LDA predicts that a 2D sheet of WSTe in P6₃mc, no. 186 (2 layers thick) (remark: doubtful) has an electron affinity (EA) of 3.32 eV.
PBE gives a (110)-oriented surface of SnSeS in Imma, no. 74 (thickness t = 10.6 Å) an electron affinity (EA) of 5.21 eV.
HSE06@PBE gives a (110)-oriented film of zinc selenide (ZnSe) (thickness ≈ 12 Å, O substituted for the outermost Se) an electron affinity (EA) of 4.44 eV.
PBEsol predicts that a (112̄0)-oriented film of SrAl₂Si₂ (~8 Å thick, indexed on the ordered crystal's axes, outermost Sr replaced by Ca) has an electron affinity (EA) of 3.58 eV.
revPBE+D3 predicts that a (0001)-oriented surface of beta-silicon nitride (thickness t = 4.4 Å) has an electron affinity (EA) of 4.65 eV. Experimentally, Si3N4 (amorphous) has an electron affinity of 2 eV.
PBE+D3(BJ) predicts that a 2D sheet of Hf₃ZrS₄Se₄ in P3m1, no. 156 (1-layer slab) has an electron affinity (EA) of 5.06 eV.
PBEsol gives a (112̄0)-oriented surface of SnGe₂ in P3m1, no. 156 (6.3 Å slab, dangling bonds saturated with H) an electron affinity (EA) of 3.65 eV.
PBEsol gives a (010)-oriented surface of α-cesium fluorosulfite (thickness t = 6.3 Å) an electron affinity (EA) of 1.96 eV.